{"formula": "GeBi2Te4", "sg": "R-3m", "case": "-1% uniaxial strain along [0001]", "xc": "HSE06", "calculated lowest direct bandgap [eV]": 0.981, "experiment": "unstrained GeBi2Te4 (R-3m): band gap 0.2 eV (0 K)"}